Ce3AlTiS7 in P63, (10-11) surface, ending in half a plane of S over Ce and Ti and, on the other side, ending in half a plane of S over S / r2SCAN meta-GGA / mean surface energy: 0.84 J/m² / mean tensile surface stress averaged over directions: 0.4 N/m
(100)-oriented Sr₂Pd₃CuSn₄ surface in No. 115, SrPd₂Sn₂-terminated, with SrPdCuSn₂ beneath and, on the other side, SrPdCuSn₂-terminated, with SrPd₂Sn₂ beneath / r2SCAN meta-GGA / mean surface energy: 0.87 J/m² / mean tensile surface stress averaged over directions: 1.2 N/m
Ca2Pt2ZnAl in Ibam, (110) surface, ending in Pt over Ca / r2SCAN meta-GGA / mean surface energy: 0.99 J/m² / mean tensile surface stress averaged over directions: 0.8 N/m
(100)-oriented CaPt₂O₄ surface in No. 131, Ca-terminated, with PtO₄ beneath and, on the other side, PtO₄-terminated, with CaPt₂ beneath / r2SCAN meta-GGA / mean surface energy: 0.73 J/m² / mean tensile surface stress averaged over directions: -0.6 N/m